Simulation summary

PBEsol predicts that CdMnTe2 (Cm) (-1.5% biaxial strain in the (001) plane) (remark: doubtful) has a m_h* (harmonic average over directions) of 0.330 m_e.